- Ag5SF4 (I4/m), (110) facet, t_film = 11.0 Å: OFR2 (remark: doubtful: it includes the strain energy of another functional's geometry) surface energy 0.48 J/m²
- Cs2KCrBr6 (Fm-3m), (110) surface, 15.7 Å film: SevenNet-0 (machine-learned potential) surface energy 0.11 J/m²
- VB3 (R-3m), (11-20) surface, 4.4 Å film: PET-MAD-S 1.6 (machine-learned potential) surface energy 3.09 J/m²
- RhPd3As8 (R-3), (0001) facet, t_film = 6.9 Å: r²SCAN (remark: doubtful: the cells may differ in a second way, such as a distortion that only some of them made, so their differences needn't come from the stated change) surface energy 1.31 J/m²